- monoclinic Sb₂S₂Se (space group C2/m, no. 12), As_S (3-fold site), on 1 of 12 sublattice sites: rev-vdW-DF2 (remark: doubtful: it includes the strain energy of another functional's geometry) substitutional energy 1.2 eV